gas-phase bond fission of WO₂F₂ yielding WO₂F + F
functional: CCSD(T)//ωB97X-D3(BJ)
remark: not checked against measurements
dissociation energy at 0 K: 6.02 eV

gas-phase dissociation GaH(NEtMe) → Ga(NEtMe) + H
functional: B2GP-PLYP-D3(BJ)//ωB97X-D3(BJ)
remark: not checked against measurements
dissociation energy at 0 K: 1.24 eV

the gas-phase dissociation ZrPhCl3 → ZrPhCl2 + Cl
functional: B2GP-PLYP-D3(BJ)//ωB97X-D3(BJ)
remark: not checked against measurements
dissociation energy at 0 K: 5.14 eV

gas-phase bond fission of TaI₃ yielding TaI₂ + I
functional: B2GP-PLYP-D3(BJ)//ωB97X-D3(BJ)
remark: not checked against measurements; a ground state's spin is unsure
dissociation energy at 0 K: 3.50 eV

gas-phase bond fission of CHClBrI yielding CHClI + Br
functional: CCSD(T)//ωB97X-D3(BJ)
remark: not checked against measurements
dissociation energy at 0 K: 2.48 eV

gas-phase dissociation SiMe3(NCO) → SiMe2(NCO) + CH3
functional: B2GP-PLYP-D3(BJ)//ωB97X-D3(BJ)
remark: not checked against measurements
dissociation energy at 0 K: 3.89 eV

the gas-phase dissociation (SiH3)2O → SiH3 + SiH3O
functional: r2SCAN-D4//ωB97X-D3(BJ)
remark: not checked against measurements
dissociation energy at 0 K: 5.14 eV

gas-phase dissociation ZnCl2(thf) → ZnCl2 + THF, thf: tetrahydrofuran
functional: PBE0-D3(BJ)//ωB97X-D3(BJ)
remark: not checked against measurements
dissociation energy at 0 K: 0.76 eV

gas-phase dissociation ZrCl(NMe2) → ZrCl + NMe2
functional: PBE0-D3(BJ)//ωB97X-D3(BJ)
remark: not checked against measurements; a ground state's spin is unsure
dissociation energy at 0 K: 3.91 eV

reaction CHF=CH(g) → C₂HF(g) + H(g), parent molecule: 2-fluorovinyl radical
functional: B2GP-PLYP-D3(BJ)//ωB97X-D3(BJ)
remark: not checked against measurements
dissociation energy at 0 K: 1.98 eV

gas-phase dissociation Nb(NEt2) → Nb + NEt2
functional: PBE0-D3(BJ)//ωB97X-D3(BJ)
remark: not checked against measurements
dissociation energy at 0 K: 3.33 eV

gas-phase dissociation TaCl4(NHtBu) → TaCl3(NHtBu) + Cl
functional: r2SCAN-D4//ωB97X-D3(BJ)
remark: not checked against measurements
dissociation energy at 0 K: 3.87 eV

gas-phase dissociation Li(dmae) → Li + dmae, dmae: 2-dimethylaminoethoxo
functional: ωB97M-V//ωB97X-D3(BJ)
remark: not checked against measurements
dissociation energy at 0 K: 4.26 eV

gas-phase dissociation MeSO3H → CH2SO2OH + H, parent molecule: methanesulfonic acid
functional: B2GP-PLYP-D3(BJ)//ωB97X-D3(BJ)
remark: not checked against measurements
dissociation energy at 0 K: 4.37 eV

gas-phase bond fission of OsBr₄ yielding OsBr₃ + Br
functional: PBE0-D3(BJ)//ωB97X-D3(BJ)
remark: not checked against measurements; a ground state's spin is unsure
dissociation energy at 0 K: 2.63 eV

gas-phase dissociation TeMe(NHMe) → TeMe + NHMe
functional: ωB97M-V//ωB97X-D3(BJ)
remark: not checked against measurements
dissociation energy at 0 K: 1.90 eV

the gas-phase dissociation AlH3(NEtMe2) → AlH2(NEtMe2) + H
functional: PBE0-D3(BJ)//ωB97X-D3(BJ)
remark: not checked against measurements
dissociation energy at 0 K: 3.53 eV

the gas-phase dissociation GeCl2(SMe2) → GeCl(SMe2) + Cl
functional: r2SCAN-D4//ωB97X-D3(BJ)
remark: not checked against measurements
dissociation energy at 0 K: 4.00 eV

gas-phase dissociation Ga(CH2tBu)Cl2 → Ga(CH2tBu)Cl + Cl
functional: ωB97M-V//ωB97X-D3(BJ)
remark: not checked against measurements
dissociation energy at 0 K: 4.37 eV

the gas-phase dissociation AsH2(OH) → AsH(OH) + H
functional: ωB97M-V//ωB97X-D3(BJ)
remark: not checked against measurements
dissociation energy at 0 K: 2.91 eV

GeH₃(NCO)(g) dissociating to GeH₃(g) and NCO(g)
functional: ωB97M-V//ωB97X-D3(BJ)
remark: not checked against measurements
dissociation energy at 0 K: 4.13 eV

gas-phase dissociation IrCp(PMe3) → Ir(PMe3) + Cp
functional: ωB97M-V//ωB97X-D3(BJ)
remark: not checked against measurements
dissociation energy at 0 K: 3.22 eV

gas-phase dissociation GeCl4(py) → GeCl4 + pyridine, py: pyridine
functional: B2GP-PLYP-D3(BJ)//ωB97X-D3(BJ)
remark: not checked against measurements
dissociation energy at 0 K: 0.21 eV

GaH₂(NH₃)(g) dissociating to GaH₂(g) and NH₃(g)
functional: PBE0-D3(BJ)//ωB97X-D3(BJ)
remark: not checked against measurements
dissociation energy at 0 K: 0.72 eV

gas-phase bond fission of SiF₂ClBr yielding SiFClBr + F
functional: B2GP-PLYP-D3(BJ)//ωB97X-D3(BJ)
remark: not checked against measurements
dissociation energy at 0 K: 6.61 eV

gas-phase bond fission of BBrI₂ yielding BI₂ + Br
functional: CCSD(T)//ωB97X-D3(BJ)
remark: not checked against measurements
dissociation energy at 0 K: 4.09 eV

gas-phase dissociation HfPh(OMe)3 → Hf(OMe)3 + Ph
functional: ωB97M-V//ωB97X-D3(BJ)
remark: not checked against measurements
dissociation energy at 0 K: 3.90 eV

gas-phase dissociation EtOH → CH2OH + CH3, parent molecule: ethanol
functional: CCSD(T)//ωB97X-D3(BJ)
remark: not checked against measurements
dissociation energy at 0 K: 3.67 eV

gas-phase dissociation GeMe3(Me-amd) → GeMe3 + Me-amd, Me-amd: N,N'-dimethylacetamidinato
functional: PBE0-D3(BJ)//ωB97X-D3(BJ)
remark: not checked against measurements
dissociation energy at 0 K: 3.24 eV

gas-phase bond fission of P(O)H yielding PH + O
functional: CCSD(T)//ωB97X-D3(BJ)
remark: not checked against measurements
dissociation energy at 0 K: 5.80 eV

gas-phase bond fission of TiF₂Cl yielding TiFCl + F
functional: r2SCAN-D4//ωB97X-D3(BJ)
remark: not checked against measurements
dissociation energy at 0 K: 6.39 eV

gas-phase dissociation acnac → CH3C(O)CHC(CH3)N + CH3, parent molecule: the neutral radical of the 4-methylamino-3-penten-2-onato ligand
functional: r2SCAN-D4//ωB97X-D3(BJ)
remark: not checked against measurements
dissociation energy at 0 K: 2.78 eV